Simulation summary

DFT (r2SCAN) gives trigonal Ga2NAs in P3m1 ((11-20)-plane biaxial strain: +1.5%) (remark: without LO-TO splitting) an ω_max(Γ) of 609 1/cm.
r2SCAN+D3(BJ) predicts that tetragonal SrGaAlSe4 in P4/nbm (remark: without LO-TO splitting) has an ω_max(Γ) of 407 1/cm.